When monolayer MoSi2N4 on TiN(100) is calculated with r2SCAN+rVV10 with HSE06 band edges (remark: this method failed a lab check: a barrier's change between two contacts, against spectra), the n-type SBH is -0.0223 eV and the p-type SBH is 2.40 eV.
We ran r2SCAN+rVV10 with HSE06 band edges on orthorhombic Ta3N5(001) on top of rhombohedral RbLuS2(0001) and found that its hole barrier from Ta3N5 into RbLuS2 is -1.93 eV and its electron barrier from RbLuS2 into Ta3N5 is -2.93 eV.